DFT-PBEsol gives the (010) surface plane of VTaO4 (space group P21/c) (7.0 Å film) a surface energy σ of 1.28 J/m^2. DFT (LDA) gives the (100) surface plane of In2GaP2Sb (space group I-4m2) (8.4 Å film) (remark: doubtful: it includes the strain energy of another functional's geometry) a surface energy σ of 0.63 J/m^2.